DFT results

TmP5 in P21/m, (010) surface, ending in P over P and P, from the bulk band edges / r²SCAN (remark: 4f levels left out) / electron affinity: 5.10 eV
barium strontium titanium oxide (BaSr2TiO5) in Immm, no. 71, (100) surface plane, BaSr2TiO5 termination above BaSr2TiO5, from the bulk band edges / r²SCAN / electron affinity: 0.79 eV
BaGaAlTe4 in P4/nbm, (110) surface, ending in half a plane of Ba over Te, from the bulk band edges / r²SCAN+rVV10 / electron affinity: 2.75 eV
tungsten dinitride (WN2) in Fd-3m, no. 227, (311) surface plane, half a plane of N termination above W, from the bulk band edges / HSE / electron affinity: 4.48 eV
Sr3LaRhO6 in R-3c, (10-11) surface, ending in half a plane of Rh over O, from the bulk band edges / HSE / electron affinity: 1.15 eV
Sr2ZrO4 in Pbam, (010) surface, ending in SrO over O, from the bulk band edges / r²SCAN / electron affinity: 0.35 eV
potassium bismuth copper sulfide (KBi2CuS4) in Cmc21, no. 36, (110) surface plane, S termination above Bi, from the bulk band edges / HSE / electron affinity: 3.44 eV
BaAl2O4 in P212121, (101) surface, ending in O over 2 Al, from the bulk band edges / HSE / electron affinity: 1.94 eV
SrBiTaO6 in P-31c, (10-10) surface, ending in Bi (out of BiTa) over half a plane of O, half a plane of O, Ta (out of BiTa) and Sr2O4, from the bulk band edges / r²SCAN / electron affinity: 4.23 eV
potassium dimolybdate (K2Mo2O7) in P-1, no. 2, (100) surface plane, O termination above O and O, from the bulk band edges / HSE / electron affinity: 3.43 eV
(110)-oriented ordered In0.75Al0.25As surface in P-43m, no. 215, InAlAs2 termination above As, from the bulk band edges / r²SCAN+rVV10 / electron affinity: 4.57 eV
sodium cobalt oxide (Na4CoO4) in P-1, no. 2, (10-1) surface plane, Na termination above NaO, from the bulk band edges / HSE / electron affinity: 1.81 eV
sodium tetrahydroxozincate (Na2Zn(OH)4) in P21/c, no. 14, (010) surface plane, H termination above Na, H (out of OH2), O, OH (out of OH2) and OH, from the bulk band edges / r²SCAN / electron affinity: 0.87 eV
(100)-oriented Bi2Mg6PN surface in Fm-3m, no. 225, half a plane of Bi termination above Mg, from the bulk band edges / HSE / electron affinity: 3.49 eV
K4B10O15(OH)4 in C2/c, (100) surface, ending in H over half a plane of O, B, K, half a plane of O, O and O, from the bulk band edges / HSE / electron affinity: -0.53 eV
K-Au-Bi compound K2AuBi in Cmcm, no. 63, (100) surface plane, K termination above AuBi, from the bulk band edges / r²SCAN+rVV10 / electron affinity: 0.82 eV
(10-10)-oriented beta-molybdenum disilicide surface in P6222, no. 180, half a plane of Si termination above Si, from the bulk band edges / HSE / electron affinity: 3.82 eV
silver magnesium fluoride (AgMgF3) in R-3c, no. 167, (01-12) surface plane, F termination above Mg, from the bulk band edges / HSE / electron affinity: 3.23 eV
(111)-oriented antifluorite rubidium oxide surface, Rb termination above O, from the bulk band edges / HSE (remark: The ionisation energy lies outside the usual range, so it may be wrong) / electron affinity: -0.61 eV
sodium aluminum phosphide (Na3AlP2) in Ibam, no. 72, (121) surface plane, Na termination above Na and NaAl, from the bulk band edges / r²SCAN / electron affinity: 1.45 eV
(100)-oriented Na3OCl surface in Pm-3m, no. 221, NaCl termination above Na2O, from the bulk band edges / r²SCAN / electron affinity: 1.09 eV
(10-1)-oriented Ba2GeSe2S2 surface in P21/m, no. 11, Ba termination above S, from the bulk band edges / HSE / electron affinity: 1.79 eV
(100)-oriented In2AgAsS2 surface in I-4m2, no. 119, In2AgAsS2 termination above In2AgAsS2, from the bulk band edges / r²SCAN+rVV10 / electron affinity: 5.14 eV
(110)-oriented BaSi6ON8 surface in Imm2, no. 44, half a plane of Ba termination above N, from the bulk band edges / HSE / electron affinity: -0.03 eV